First-principles data

| Compound | Space group | Method | ωp [eV] | √⟨v_F²⟩ [×10⁵ m/s] | ρ0 × λ [×10⁻¹⁶ Ω m²] | ωp,min [eV] | Maximum plasma energy ħω_p [eV] | ρλ product along the best axis [×10⁻¹⁶ Ω m²] |
|---|---|---|---|---|---|---|---|---|
| Al2Pd2Ca3 | #57 | r2SCAN meta-GGA | 2.24 | 3.09 | 34.1 | 1.48 | 2.97 | 22.2 |